DFT results

PBEsol run on CaLa2Cu (R-3m) finished: theoretical band gap Eg = 0.00 eV